Calculated properties

With HSEsol, we obtain for ZrCrTa₂C₄ in C2/m, no. 12 a magnetic moment of 0.31 μB per atom.
Calculations on a thin (001)-oriented layer of RuFeIr₃ (about 10 Å thick (on the ordered crystal's own axes), with Co for the outermost Ir) with vdW-DF-C09 yield a magnetic moment of 0.52 μB per atom.
Calculations on the (10-10) surface of Fe2Rh3Cu in P-3m1 (10.8 Å film) with HSE yield a magnetic moment of 1.66 μB per atom.
Calculations on the (0001) face of CrAl₃ in P6₃/mmc, no. 194 (6.8 Å film) with HSE yield a magnetic moment of 0.89 μB per atom.
Calculations on the (001) face of AgFeO₂ in C2/c, no. 15 (5.0 Å film) with HISS (remark: doubtful: the run may have ended in a false, metastable or unconverged electronic or spin state) yield a magnetic moment of 0.75 μB per atom.
Calculations on a thin (110)-oriented layer of NiFe (about 10 Å thick ({110} on the underlying cubic axes), with Co for the outermost Fe) with r²SCAN yield a magnetic moment of 1.72 μB per atom.
With vdW-DF2, we obtain for Co₂FeNi in Pmm2, no. 25 a magnetic moment of 1.55 μB per atom.
Calculations on the (001) face of Ta₆Mo₅Co in Immm, no. 71 (6.7 Å film) with r²SCAN yield a magnetic moment of 0.14 μB per atom.
With r²SCAN, we obtain for Ir₂Ni₁₀CuAu₃ in Pmmm, no. 47 (remark: doubtful) a magnetic moment of 0.53 μB per atom.
With GGA-PBEsol, we obtain for the (100) face of trirutile-type NiSb₂O₆ (7.0 Å film) a magnetic moment of 0.22 μB per atom.
With GGA-PBEsol, we obtain for the (101) face of CaLaCo₄P₄ in P4/mmm, no. 123 (10.6 Å film) a magnetic moment of 0.00 μB per atom.
Calculations on the (010) face of CrPt₅ in Cmmm, no. 65 (17.5 Å film) with MS-PBEl yield a magnetic moment of 0.47 μB per atom.
Calculations on the (010) face of LiNd₂O₃H in Immm, no. 71 (5.5 Å film) with r²SCAN yield a magnetic moment of 0.86 μB per atom.
Calculations on Mn₄Co₈Zn₃In in Pm-3m, no. 221 with GGA-PBEsol yield a magnetic moment of 0.89 μB per atom.
With GGA-PBEsol, we obtain for a thin (100)-oriented layer of Hf₂IrCo₂ (about 10 Å thick (on the ordered crystal's own axes), with Fe for the outermost Co) a magnetic moment of 0.38 μB per atom.
With vdW-DF-cx, we obtain for Co₂AgCu in R3m, no. 160 a magnetic moment of 0.82 μB per atom.
Calculations on the (001) face of CeTeCl in P4/nmm, no. 129 (8.1 Å film) with GGA-PBEsol yield a magnetic moment of 0.33 μB per atom.
With HSE, we obtain for the (11-20) face of CsCrSe₂ in R-3m, no. 166 (7.7 Å film) a magnetic moment of 0.75 μB per atom.
With r²SCAN, we obtain for ScInMnSe₃ in Cmcm, no. 63 (remark: not the ground state) a magnetic moment of 0.82 μB per atom.
Calculations on Ti2MnPd3Cd2 in Fmmm with r²SCAN (remark: doubtful) yield a magnetic moment of 0.09 μB per atom.
Calculations on the (010) face of FeGeOS in P2₁2₁2₁, no. 19 (3.6 Å film) with LDA yield a magnetic moment of 0.00 μB per atom.
With BEEF-vdW, we obtain for FePt₅Zn₄ in P4/mmm, no. 123 a magnetic moment of 0.35 μB per atom.
Calculations on Pb₂VO₄ in I4/mmm, no. 139 with r²SCAN yield a magnetic moment of 0.14 μB per atom.
Calculations on Sm₂O₂S in P-3m1, no. 164 with r²SCAN yield a magnetic moment of 2.00 μB per atom.